DFT results

crystal & space group & method & reflectance at 589 nm [%] & refractive index at 589 nm & extinction coefficient at 589 nm & refractive index at 193 nm & extinction coefficient at 193 nm \\
\hline
nickel aluminum arsenide Ni$_{5}$AlAs & P4/mmm & PBEsol & 65.52 & 2.251 & 3.942 & 1.598 & 2.017 \\